First-principles data

Within our DFT code (r²SCAN), cubic BN, doped with 10^19.5 cm⁻³ Be, grown at 1100 °C with anion share 1 is found to have a log10 of the holes per cm³ of 18.99, an acceptor level of 0.174 eV and a supersaturation of 0.542 eV.
Within HSE06, PdSnF8 (space group C2/m) is found to have a computed band gap of 2.67 eV.
Within r²SCAN+rVV10, PbCdBr3 (space group P-3m1) is found to have a formation energy of -0.88 eV/atom.
Within VASP (PBEsol with hybrid band edges), Cu2O containing 10^15 N atoms/cm³, grown at 1000 °C and anion richness 1 (0 = anion-poor, 1 = anion-rich) is found to have a log10 of the compensating charge per cm³ of 19.6 and a supersaturation of -0.111 eV.
Sn4Sc5O8F7 (space group C2/m, No. 12) was studied in r²SCAN+rVV10, where its density equals 4.08 g/cm³, its energy above competing phases equals 116 meV/atom and its cohesive energy equals 5.82 eV/atom.
Within HSE (33% exchange) defect energies with mass action, ZnTe containing 10^17 P atoms/cm³, grown at 900 °C and anion richness 0.4 (0 = anion-poor, 1 = anion-rich) (remark: in holes, at the solubility limit) is found to have a log10 of the doping limit per cm³ of 19.21.
Within HSE06, PdRb2As2 (space group Cmcm, No. 63) is found to have a computed least direct gap of 1.78 eV.
Cu3La2As3 (space group P6322, No. 182) was studied in r2SCAN, where its volume equals 23.1 Å³/atom.
Within VASP (PBE, half hole), H–Si–CH2–Si–CH3 dimer at ε = +0.5% is found to have a Si 2p shift of the right atom of 0.67 eV.
MgICl (space group P-3m1) was studied in r²SCAN+rVV10, where its magnetic moment equals 0.00 μB/atom.
Within r²SCAN+rVV10, SnLu2Se4 (space group Fd-3m, No. 227) is found to have a computed least direct gap of 1.44 eV.
AlCdBr3Cl (space group P-1, No. 2) was studied in HSE06+D3, where its volume equals 29.8 Å³/atom.
Within DD-r²SCANH with spin-orbit coupling, LaLuO2Br2 (space group Pmma) is found to have an excess of the least direct gap over the band gap by DD-r2SCANH of 0.00 eV.
Within vdW-DF-cx, ScSe3 (space group P21/m, No. 11) is found to have a magnetic moment of 0.00 μB/atom.
the Si–Si(O) dimer terminated by F (left) and H (right) at −0.5% strain was studied in Quantum ESPRESSO (PBE, equivalent core), where its Si 2p shift of the right atom equals 0.58 eV.
TiIn4Ge3O14 (space group R-3m, No. 166) was studied in r2SCAN, where its binding energy of a hydrogen-like acceptor equals 34.70 meV, its orbital radius of a hydrogen-like acceptor equals 4.5 Å, its binding energy of a hydrogen-like donor equals 2.65 meV, its orbital radius of a hydrogen-like donor equals 61.0 Å and its static permittivity that screens a point charge equals 45.5.